First-principles data

HSE06 predicts that V substituting for Pd in PdSe2 (space group Pa-3) (1 in 8) has a DOS within ~0.4 eV of E_F of 0.476 states/eV per atom.